Computed values

According to PBEsol, YbCo3 (R-3m) has a unit-cell parameter c of 23.74 Å.
At the r²SCAN+D3(BJ) level, SrCa5Se6 (C2/m) shows an E_f of -2.36 eV atom⁻¹.
At the rev-vdW-DF2 level, a sheet of ordered Hf0.4Zr0.2Ti0.4S2 (C2/m) (1 monolayer) shows a harmonic mean of the directional hole effective masses of 0.208 m_0.
At the PBEsol level, Lu substituting for Y in LaY2Pd9 (P4/mmm) (1 in 4) shows a ΔE_sub of -0.10 eV.
At the HSE06 level, Ir4ZnSn7 (Fd-3m) (far pair) (remark: doubtful) shows an electronic density of states near the Fermi level (within about 0.4 eV) of 0.433 states/eV per atom.
At the HSE06 level, Ga at the Hf position (Ga_Hf) in HfSi2 (C2/c) (1 out of 10) shows an electronic density of states near the Fermi level (within about 0.4 eV) of 0.221 states/eV per atom.
At the PBEsol level, a (001) slab of pseudo-scheelite CsO4I (thickness t = 7.2 Å) shows a CBM depth below vacuum of 4.63 eV.
At the r2SCAN level, Bi at the Si position (Bi_Si) (9-fold site) in Ta5Si3 (Fmmm) (1 out of 12) shows a ΔE_sub of 5.28 eV.